First-principles data

Crystal & Space group & Method & Magnetization M [Bohr magnetons per atom] \\
\hline
hexagonal CoPd$_6$B$_3$ & P6$_3$mc & r²SCAN & 0.15 \\